Calculated properties

* TiSi2 (Cmcm), Au on Ti's site: PBEsol on r2SCAN geometries (remark: not checked against measurements) solution energy of Au relative to bulk Au and bulk Ti 4.42 eV
* amorphous In-Ga-Zn oxide (In:Ga:Zn = 1:1:4), Zn atom (bonded to 4 O; to 5 O without the defect; 3.74 Å from the defect) at an O vacancy (charge +2; the missing O was bonded to 1 Ga and 2 Zn; nearest metals Zn at 2.1 Å, Zn at 2.3 Å, Ga at 2.9 Å, Zn at 3.1 Å and Zn at 3.2 Å): HSE06 on r2SCAN geometries (remark: such values missed their lab check; a learned potential made the glass; the sign means little, as η is near 1) ⁶⁷Zn C_Q 22.2 MHz
* Ge(111) with one chemisorbed hydrogen atom on every atop site, recoil ejection of Ge from the surface, kick along the outward normal to the Ge atom, which has 4 Ge-Ge bonds to the surface and lies 2.34 Å below the highest atom, 1.25 nm² cell at 0 K, one trajectory after a recoil of 11.12 eV: r2SCAN molecular dynamics germanium height increase Δh at 80.44 fs 3.55 angstrom, germanium height increase Δh at 98.04 fs 4.05 angstrom, germanium height increase Δh at 117.84 fs 4.50 angstrom, germanium height increase Δh at 144.24 fs 5.01 angstrom, germanium height increase Δh at 177.24 fs 5.53 angstrom
* AlIr (Pm3̄m, #221), Bi diffusing by the vacancy mechanism, on Al's site, paired with a vacancy of Al: r2SCAN meta-GGA Bader atomic charge of bismuth in the transition-state configuration 0.70 e, transition-state bismuth magnetic moment 0 μB, relaxation volume at the saddle point 13.9 Å^3, shortest Bi–Ir separation in the transition-state geometry 2.67 angstrom, shortest Bi–Al separation in the transition-state geometry 2.90 angstrom
* GaN with SiO₂ films on its polar faces, O atom (bonded to 1 Si at 1.62 Å and 1 Ga at 1.82 Å with an angle of 125°; 2.7 Å from the defect's centre; 1.0 Å into the amorphous SiO2 from the interface at the Ga face (0001) of GaN) at an O vacancy (charge 0; 0.7 Å into the amorphous SiO2 from the interface at the Ga face (0001) of GaN) in a stack: PBEsol ΔSCF on HSE06 geometries (remark: atoms' shifts narrowly missed their lab check; one small model of the interface) oxygen 1s binding energy minus its average over the interior of the amorphous SiO₂ lacking the defect -1.68 eV, initial-state component of the O 1s binding-energy shift, referenced to the average peak position inside the pristine a-SiO₂ -0.40 eV, screening contribution to the O 1s binding-energy shift with respect to the average inside the a-SiO₂ without the defect -1.28 eV
* second intermediate in the aqueous cleavage of the Si-N bond of Si(SiH3)(NH2)2-NHSiH3 (a cluster model of silicon-rich nitride) by HF with H3O⁺, 3 further explicit waters, etchant at 1 mol/L, its parts already together, associative path; at this point: adduct: B3LYP-D4/C-PCM length of the new Si-O bond 1.669 angstrom, angle θ between the newly formed bond and the bond to the leaving group (LG) 121 degrees
* OH-terminated amorphous InGaZnO₄ (6.9 OH nm⁻²), band of the O-H stretch of hydrogen-bonded OH bonded to Ga and In (one mode per cell) at the reacting site after the step O-H* + TiCl4 → O-TiCl3* + HCl, 1.2 nm² cell: DFT (PBEsol) (remark: one small patch, and a learned potential made the glass; the product may have lower forms) mean bond distance of the stretching bonds 0.987 angstrom
* reactant complex of the gas-phase abstraction Rh(cod)Cp + Br → Rh(cyclo[CH2CH2CHCHCH2CHCHCH])Cp + HBr, doublet; cod: 1,5-cyclooctadiene: r2SCAN-D4//ωB97X-D3(BJ) (remark: not checked against measurements) relative enthalpy ΔH at 298 K (isolated reactants taken as zero) -117.3 kJ mol⁻¹
* bare rutile SnO2(110), etch step Br2(g) → Br (on 1 O) + Br (on 1 Sn) (Br2 breaking its Br-Br bond), 1.29 nm² cell: transition-state theory on rev-vdW-DF2//r2SCAN+rVV10 (remark: not checked against measurements; may be too low, as electrons may enter the slab's coarsely sampled conduction band; sensitive to the slab's thickness) log10 of the forward rate constant (s⁻¹) at 25 °C, starting from the adsorbed reactant 6.2, log10 of the forward rate constant (s⁻¹) at 250 °C, starting from the adsorbed reactant 8.8, log10 of the forward rate constant (s⁻¹) at 600 °C, starting from the adsorbed reactant 10.2
* Mo2C (Pbcn), Sc on Mo's site, rich limits set by the pure elements or spontaneous vacancies, ignoring other compounds: optB86b-vdW on r2SCAN geometries (remark: not checked against measurements) heat of solution of bulk scandium at the Mo-rich limit -0.95 eV, heat of solution of bulk scandium at the C-rich limit -1.23 eV
* baddeleyite (O₂Zr), point defect S_{O}, charge 0, at a 3-fold site of O, C1 symmetry: RPBE at r2SCAN's lattice mean separation of the defect's sulfur atom from 2 neighbouring zirconium atoms 2.406 angstrom
* β-Ga₂O₃ (010), clean surface, reaction Ga* + Hacac(g) → Ga(acac)* + H* (on O) at a top Ga atom (originally bonded to 3 O), 1.37 nm² cell: RPBE//r2SCAN+rVV10 (remark: not checked against measurements; the surface is metastable, as it has a lower form) ligand-uptake reaction energy -2.25 eV
* pristine AlN(101̄0), surface N atom (bonded to 3 Al, and to Mo of the adsorbate; level with the adsorbate-free surface's top heavy atom) beside reacted MoF6 (split into F4Mo (on Al and N) and 2 × F (on Al)), coverage 1.08 per nm²: HSE06 ΔSCF on r2SCAN+rVV10 geometries (remark: its lab check passed, but had no case like this; other products may be lower; less sure, as electrons probably drifted into a level that the hole pulls down) BE(N 1s) relative to E_vac of the surface prior to adsorption (single-line experimental calibration) 402.32 eV, N 1s binding energy shift relative to the substrate peak 1.20 eV
* hydroxylated α-Al2O3(0001), with 15.3 bridging OH per nm², band of the skeletal bend at C bonded to O and Ru (mixed with the skeletal bend at Ru bonded to six C and O; the highest in wavenumber of 3 such; one mode per cell) at the reacting site after the step Ru(dmbd)(CO)3 → Ru(dmbd)(CO)2* + CO (dmbd = 2,3-dimethylbutadiene), 1.4 nm² cell: rev-vdW-DF2 (remark: not checked against measurements; the product may have lower forms) IR intensity per cell with the field normal to the surface 42 km/mol
* Ga-P bond breaking by H2O in the water-solvated Ga(OH)₂(H₂O)-PH₂ cluster model of GaP, 1 further explicit water, in pure water, hydrolysis: r2SCAN-D4/SMD//B3LYP-D4 (remark: this method missed its lab check; in ωB97M-V/SMD it lies below a neighboring minimum, so is no barrier from that side; includes the metal's uptake of water; the metal may hold too few waters) ΔG‡(TS2) with respect to the separated reactants for Ga–P bond scission at 25 °C 7.7 kJ mol⁻¹
* SiOCN (amorphous, 11 at% H, model formula Si₄₀O₄₀N₁₈C₁₀H₁₄), reaction Si-O + CH3OH → Si-OCH3 + H-O of one molecule with one Si-O bond, at one 1.63 Å bond picked for a low transition state, with the attacked Si bonded to 4 O, and the leaving O to 2 Si at an angle of 156° to the bond, in the product: r2SCAN+rVV10 (remark: the glass is a bond-switching model) Bader charge on Si at the site of attack 3.24 e, q_Bader(leaving O) -1.50 e, Bader charge on the O atom of the molecule -1.39 e, net Bader charge on the transferring H 0.68 e
* amorphous Al₂O₃ on single-layer WSe₂, O atom (bonded to 2 H at 1.00 to 1.01 Å and 1 Al at 1.99 Å; 2.3 Å from the defect's centre; 1.0 Å into the amorphous Al2O3 from the interface) at an O dangling bond (backed by one Al) (charge -1; 1.4 Å into the amorphous Al2O3 from the interface) in a stack: r2SCAN ΔSCF on HSE06+D3(BJ) geometries (remark: atoms' shifts narrowly missed their lab check; one small model of the interface; includes a wider rearrangement of the stack; a bond of the stack has broken) XPS binding-energy shift of O 1s from the same atom's defect-free value 0.85 eV
* reaction Al(CH3CH(CH2)CH3)3* → Al(CH3CH(CH2)CH3)2* + CH3CH(CH2)CH3* on Al-terminated RuAl(100) precovered with 1.9 tmm per nm², 1.61 nm² cell, tmm: trimethylenemethane: harmonic transition-state theory on r2SCAN+rVV10//rev-vdW-DF2 (remark: the same calculation in rev-vdW-DF2 missed its lab check on clean surfaces' barriers; any barrier to entering the layer is left out; may be too fast, as any rise to the separated fragments isn't counted) log₁₀ of the reaction probability per gas-surface collision at 300 °C, without blocking by the layer -6.7
* amorphous In-Ga-Zn oxide (In:Ga:Zn = 1:2:1), O atom (bonded to 1 In and 2 Ga at 1.82 to 2.15 Å), defect-free, quenched sample 7: r2SCAN with semicore states (remark: such values missed their lab check; a learned potential made the glass) C_Q (e²qQ/h) of ¹⁷O 6.38 MHz
* C–SiCl bond scission in cyclo[C(CH₃)(SiCl)CHCHCHCH]* giving (MeCp)* + SiCl* on Si-terminated HfSi(210) (lattice axes b < c < a): rev-vdW-DF2 (remark: a lower path, on which other bonds change too, may exist) breaking C-Si bond distance at the TS 2.90 angstrom, absolute value of the transition-state imaginary frequency, frozen slab 56 cm-1, net atomic Bader charges summed over the adsorbate in the transition state -0.87 e, ZPE correction to Ea,fwd -0.03 eV
* amorphous In-Zn oxide (In:Zn = 5:1), O atom (bonded to 3 In and 1 Zn; 3.83 Å from the defect) at an O vacancy (charge +2; the missing O was bonded to 3 In; nearest metals In at 2.2 Å, In at 2.4 Å, In at 2.7 Å, Zn at 2.9 Å and In at 3.4 Å): LAK on r2SCAN geometries (remark: such values missed their lab check; a learned potential made the glass) C_Q (e²qQ/h) of ¹⁷O 2.08 MHz
* (111) face of bare palladium, ordered monolayer of the phosphonic acid C8H19O3P (R-PO(OH)2 → RPO3H* + ½ H2, R = octyl), 3.81 molecules per nm², 1 per cell: rev-vdW-DF2 (remark: r2SCAN+rVV10's magnetism here may be an artefact; without spin, though the layer may be magnetic) gauche defect count of the molecular tails 0 per cell, average number of bonds to the surface 2 per molecule, average length of the bonds between the molecule's oxygen and surface palladium 2.14 angstrom
* (110)-oriented silicon in which every top surface atom carries one H atom, etch step (*Si)(*SiH)2Si(OCH3) + HCl(g) → (*Si)(*SiH)SiCl(OCH3) + *SiH2 (HCl breaking the Si-Si chain bond), 1.25 nm² cell: r2SCAN+rVV10 ZPE correction to Ea (adsorbed state → TS) -0.06 eV, zero-point vibrational energy (ZPVE) contribution to the transition state energy relative to isolated reactants -0.01 eV, ΔZPE_ads (before reaction) 0.05 eV, ZPE(product) − ZPE(separated reactants) 0.07 eV
* three-coordinate B bonded to three Si atoms in place of a dangling-bond Si near the HfSiO₄/Si(001) boundary, 0.6 Å into the Si from interface 2, the lower (001) face of Si against HfSiO4: HSE06 hybrid DFT (remark: one site in one model; this method missed its lab check) isotropic 11B hyperfine parameter at the most spin-polarized atom in charge state -1 56.7 MHz
* pristine InP(110), I atom (in H2ISi; bonded to Si, and to In of the surface) of reacted SiH2I2 (split into H2ISi (on In and P) and I (on In)), coverage 0.68 per nm²: r2SCAN+rVV10 (remark: other products may be lower) r(I-Si) 2.50 angstrom, I–In bond length to the surface 3.18 angstrom, height z (z = 0 at the top heavy atom of the adsorbate-free surface) 1.9 angstrom
* α-Ga₂O₃ (R-3c) doped with F on 2.08% of the O sites (1.3×10²¹ cm⁻³), periodic array of neutral dopants, at the undoped r2SCAN lattice, no spin-orbit coupling: LAK on r2SCAN geometries (remark: not checked against measurements) number of conduction electrons per impurity atom 1
* zincblende SeZn (F4̄3m, #216), V_{Se}–N_{Se} complex, charge -1, Cs symmetry, local vibrational mode: the 3rd highest of 4, mainly a stretch of Zn-N: r2SCAN meta-GGA (remark: the structure may be metastable in r2SCAN) ν_harm(¹⁵N) − ν_harm(¹⁴N) for isotopic substitution of the defect N -15.7 cm-1
* O vacancy plus 2 H near the a-SiO₂/a-InGaZnO₄ heterointerface, model 2, 0.4 Å into the amorphous SiO2 from interface 1: HISS (remark: one site in one model; includes a wider rearrangement of the stack; an unsure charge correction; not checked against measurements) passivation energy gain relative to 2 free H atoms (positive = bound), for charge +2 both with and without the added atoms 7.04 eV
* gaseous TiF2(NH2), name: amidodifluorotitanium: binary-encounter-Bethe (BEB) theory on Hartree-Fock orbitals with an ωB97M-V threshold (remark: not checked against measurements) electron-impact TICS at 10 eV 0.0692 Å², electron-impact TICS at 12 eV 0.222 Å², electron-impact TICS at 15 eV 0.611 Å²
* amorphous gallium-zinc oxide (1:1 Ga:Zn), hydroxyl's H at an O vacancy holding two H (charge +2): LAK on r2SCAN geometries (remark: such values missed their lab check, which had only other elements; a learned potential made the glass; some sites include a lasting rearrangement of the glass) average absolute value of C_Q(²H) across 8 sites 0.269 MHz, unsigned quadrupolar coupling C_Q of the ²H nucleus, lowest value among 8 sites 0.242 MHz, max. absolute ²H QCC (C_Q, 8 sites) 0.301 MHz, 1σ spread in the magnitude of C_Q(²H) across 8 sites 0.019 MHz, mean ²H abs(C_Q), 3 sites whose O is bonded to 2 Ga 0.273 MHz, mean ²H abs(C_Q), 3 sites whose O is bonded to 3 Zn 0.254 MHz
* amorphous InGaZnO_x (In/Ga/Zn molar ratio 3/2/1), In atom (bonded to 5 O; to 6 O without the defect; 3.79 Å from the defect) at an O vacancy holding two H (charge 0; as two H on metals; the missing O was bonded to 2 In and 2 Ga; nearest metals Ga at 1.6 Å, Ga at 1.9 Å, In at 2.9 Å, In at 3.4 Å and In at 3.5 Å): HSE06 on r2SCAN geometries (remark: such values missed their lab check, which had only other elements; a learned potential made the glass; includes a lasting rearrangement of the glass) C_Q (e²qQ/h) of ¹¹⁵In 272 MHz
* TaN (P-6m2), Os migration by the vacancy mechanism, on N's site, paired with a vacancy of N: RPBE on r2SCAN geometries (remark: not checked against measurements; activation energies built on it missed their lab check) Em in the (001) plane 3.64 eV, upper bound on the 3D migration barrier 4.36 eV, maximum saddle-point energy of the dopant-moving jumps, with the lowest dopant–vacancy pair as zero 1.88 eV